Calculated properties

compound  system  method  remark  max. Ti-Cl bond length (adsorbate) [angstrom]
TiCl4 adsorbed on Al-terminated Al3Ti(110) precovered with 10.0 Cl per nm²  1.4 nm² cell  rev-vdW-DF2  the surface itself rearranges; an adsorbed state may be short-lived; the layer has a lower arrangement that the search missed; may include a further rebuilding of the surface  2.19